Simulation summary

r2SCAN on HSE06 geometries gives the Cu(i)–Ga(Si) pair in low quartz (silicon dioxide) (charge -1, spin 1/2, about C1 symmetry, nucleus: O with 2 Si at 1.61 to 1.69 Å, 2.77 Å from the atom with the most spin) (remark: this charge is never the stable one) a quadrupole coupling eQVzz/h of ¹⁷O of -4.56 MHz and a net spin on the atom (in its Voronoi cell) of 0.115 electrons.
PBEsol gives Ge,Sn-codoped polar orthorhombic ZrO2 (Pca2₁) with 3.12% Ge and 3.12% Sn on the cation sites (stress-free, one quasi-random Zr30GeSnO64 cell, single domain, axis 1 the long one and 3 along the polarization as counted from fluorite) (remark: not checked against measurements) an elastic constant C44 of 77 GPa, an elastic constant C55 of 71 GPa and an elastic constant C66 of 109 GPa.
r2SCAN on HSE06 geometries predicts that the point defect Co(Ti) in anatase titania (charge -1, spin 2, about Cs symmetry) has a net spin on all the Co atoms of 3.07 electrons, a net spin on all the O atoms of 0.83 electrons and a net spin on all the Ti atoms of 0.10 electrons.
HSE06 gives the N(O)–F(O) pair in zircon-type hafnium orthosilicate (charge -1, spin 1/2, about Cs symmetry, nucleus: F with 2 Hf at 2.04 to 2.29 Å, part of the defect, 2.57 Å from the atom with the most spin) (remark: this charge is never the stable one; in a test radical the isotropic part was over 25% off the all-electron value) an isotropic ¹⁹F hyperfine coupling a of -3.96 MHz and an axial ¹⁹F hyperfine coupling b (A∥ = a + 2b) of 1.03 MHz.